With HSE06+D3, we obtain for HgB2C8N8 (space group P-3m1) a net magnetic moment μ of 0.00 μ_B/atom.
Calculations on Cu2CdTiSeS3 (space group Cm) with r2SCAN yield a net magnetic moment μ of 0.00 μ_B/atom.